Computed values

r²SCAN run on Sr3AlHO4 (I4/mcm, tetragonal) finished: magnetic moment = 0.0 μB/atom
PBEsol run on Hf4NbN4 (I4/m, tetragonal) finished: magnetic moment = 0.0 μB/atom
r²SCAN run on Sc7Hg2Te2 (Imm2, orthorhombic) (remark: the magnetic order is undecided) finished: magnetic moment = 0.2 μB/atom
HSE06 run on In8AsP7 (F-43m, cubic) finished: magnetic moment = 0.0 μB/atom
r²SCAN run on Zr3Ru3Ge2B (P-62m) finished: magnetic moment = 0.0 μB/atom
r²SCAN run on Ca2PdGe3 (P6/mmm, hexagonal) finished: magnetic moment = 0.0 μB/atom
rev-vdW-DF2 run on LaSnO (P4/nmm, tetragonal) finished: magnetic moment = 0.0 μB/atom
r2SCAN+rVV10 run on CaPt3O6 (Cmmm, orthorhombic) finished: magnetic moment = 0.0 μB/atom
r2SCAN+rVV10 run on Ag2CuAsSe4 (I-42m) finished: magnetic moment = 0.0 μB/atom
r2SCAN+rVV10 run on VMo2O6 (P42/mnm) finished: magnetic moment = 0.0 μB/atom
PBEsol run on hcp Hf finished: magnetic moment = 0.0 μB/atom
LDA run on Nb15VN20 (Cm, monoclinic) finished: magnetic moment = 0.0 μB/atom
optB86b-vdW run on BiAl15As16S48 (Cm, monoclinic) finished: magnetic moment = 0.0 μB/atom
r²SCAN run on TaFePd6 (P4/mmm) finished: magnetic moment = 0.0 μB/atom
r²SCAN run on RhCu6 (R-3m, rhombohedral) finished: magnetic moment = 0.0 μB/atom
r2SCAN+U run on Ba16Mn7ZrO32 (C2/m) (remark: the magnetic order is undecided) finished: magnetic moment = 0.1 μB/atom